formula & symmetry & system & method & remark & substitutional energy [eV] \\
\hline
Sc4SiS3 & I4/mmm & selenium-on-sulfur substitution (Se_S) (site 1 of 2), 1 out of 12 & r2SCAN & - & 0.62 \\
Hf6PdAs2 & P31m & zirconium-on-hafnium substitution (Zr_Hf) (4-fold site), 1 out of 18 & PET-OMAD-S (machine-learned potential) & - & -0.07 \\
Ta2NbMoSe8 & P-6m2 & antimony-on-niobium substitution (Sb_Nb), 1 out of 4 & BEEF-vdW & doubtful: it includes the strain energy of another functional's geometry & 3.62 \\
SrRu2Ge2 & I4/mmm & As substituting for Ge, 1 in 10 & HSE06 & doubtful: it includes the strain energy of another functional's geometry & -0.66 \\